Calculated properties

| crystal | system | method | remark | result |
|---|---|---|---|---|
| OH on CN-precovered Ir(111) (6.8 CN/nm²) | simulation cell of 1.03 nm² in the surface plane | optB88-vdW//rev-vdW-DF2 | the same calculation in rev-vdW-DF2 missed its lab check on clean surfaces; the layer rearranges into a higher form than its reference, and a lower one may exist; the search may have missed a lower arrangement of the layer | reaction energy of formation from gaseous H2O and gaseous H2 0.30 eV; adsorption energy penalty vs. the clean surface (positive = weaker binding) 0.12 eV |
| O vacancy near the Al2O3/As-terminated GaAs(001) interface | 2.5 Å into the amorphous Al2O3 from interface 1, the upper As-terminated (001) face of GaAs against Al2O3, at a site bonded to 3 Al, Fermi level at the VBM of GaAs, against O2 molecules | HISS | one site in one model; not checked against measurements | ΔEf, charge state +1 7.46 eV; ΔEf, charge state 0 6.89 eV |
| O vacancy near the a-Al2O3/SnO(001) interface | 7.6 Å into the SnO from interface 2, at a site bonded to 4 Sn, Fermi level at the VBM of SnO, against O2 molecules | HISS | one site in one model; not checked against measurements | ΔEf, charge state +1 4.31 eV; ΔEf, charge state 0 4.26 eV |
| OOH adsorbed on Rh(111) precovered with 9.9 CO per nm² | 1.01 nm² cell | optB88-vdW//rev-vdW-DF2 | the same calculation in rev-vdW-DF2 missed its lab check on clean surfaces; an adsorbed state may be short-lived | reaction energy of formation from gaseous H2O and gaseous H2 3.32 eV |